DFT results

## monoclinic zirconia, carbon–magnesium defect pair (CO–MgZr), charge +1, spin 1/2, on the O site with 3 Zr at a mean 2.09 Å, about C1 symmetry, nucleus: Mg with 4 O at 1.95 to 2.05 Å and 1 C at 2.10 Å, part of the defect, 2.1 Å from the atom with the most spin
PBEsol on HSE06 geometries results
remark: this charge is never the stable one; the isotropic part lacks core polarization
isotropic part of the ²⁵Mg hyperfine tensor: -43.3 MHz
anisotropic ²⁵Mg hyperfine coupling constant b (A∥ = a + 2b): -2.87 MHz

## magnesium oxide (Fm3̄m, cubic), boron–sodium defect pair (BMg–NaMg), charge +1, spin 1/2, about C1 symmetry, nucleus: Mg with 6 O at 2.02 to 2.12 Å, 2.11 Å from the atom with the most spin
r²SCAN on HSE06 geometries results
remark: the isotropic part lacks core polarization
isotropic part of the ²⁵Mg hyperfine tensor: 4.27 MHz
anisotropic ²⁵Mg hyperfine coupling constant b (A∥ = a + 2b): -0.66 MHz

## 4H-SiC (P63mc), Mg on Si's site next to Ti on Si's site, 4H polytype, charge -1, spin 1/2, on the quasi-cubic site of Si and the quasi-cubic site of Si, about C1 symmetry, nucleus: Mg with 4 C at 2.07 to 2.18 Å, part of the defect, 2.18 Å from the atom with the most spin
DD-PBE0 on HSE06 geometries results
remark: the isotropic part lacks core polarization
isotropic part of the ²⁵Mg hyperfine tensor: 4.87 MHz
anisotropic ²⁵Mg hyperfine coupling constant b (A∥ = a + 2b): -3.11 MHz

## hafnium oxide (Pca2₁, orthorhombic), magnesium–tantalum defect pair (MgHf–TaHf), charge 0, spin 1/2, about C1 symmetry, nucleus: Mg with 7 O at 2.10 to 2.44 Å, part of the defect, 2.1 Å from the atom with the most spin
DD-PBE0 on HSE06 geometries results
remark: this charge is never the stable one; the electron may be partly the host's own; the isotropic part lacks core polarization
isotropic part of the ²⁵Mg hyperfine tensor: 2.71 MHz
anisotropic ²⁵Mg hyperfine coupling constant b (A∥ = a + 2b): -0.24 MHz